Computed values

SnScSbS4 [I-4m2] by PBE => density 4.111 g/cm³, mean distance to the nearest neighbour 2.654 Å, lattice constant a 5.502 Å, lattice constant c 11.04 Å, mean distance from the Sc site to its 6 nearest neighbours 2.693 Å
intermetallic Ti₆IrPd [No. 187] by PBEsol => volume 15.6 Å³/atom
CrVAs₂Cl₂ [No. 187] by rev-vdW-DF2 => density 5.007 g/cm³, mean distance to the nearest neighbour 2.425 Å, lattice constant a 3.064 Å, lattice constant c 26.41 Å, mean distance from the V site to its 6 nearest neighbours 2.489 Å
ordered Sn₀.₅Ge₀.₅Te₂ [No. 65] by PBE => formation energy 0.17 eV/atom
lead bismuth tantalum oxide (Pb₂BiTaO₆) [No. 38], +1.6% equibiaxial strain in (001) by PBE => volume 17.9 Å³/atom
ordered Sn₀.₇₅Ge₀.₂₅S₂, ultrathin sheet, uniaxial Δa/a0 = +2%, with a the shortest lattice vector by r2SCAN => theoretical band gap 1.49 eV
Ge₄S₂SeTe [No. 6], +2% equibiaxial strain in (001) by GW (G0W0@PBE) => theoretical band gap 1.09 eV
indium aluminum antimonide (In₂AlSb₃) [No. 8], Cm-type order, 39% pairs of dissimilar atoms by rev-vdW-DF2 => formation energy -0.10 eV/atom